Q: What does HSE give for mercury manganese sulfide (Hg3MnS4) [R3m, No. 160]?
A: The calculated fundamental gap including spin–orbit effects is 0.90 eV, the crystal density is 6.51 g/cm^3 and the decomposition energy (negative if stable) is 9 meV/atom.

Task: estimate the r2SCANh result for Ba2MnTe3 [Pnma].
Answer: calculated fundamental gap including spin–orbit effects 2.08 eV, crystal density 5.29 g/cm^3 and decomposition energy (negative if stable) -11 meV/atom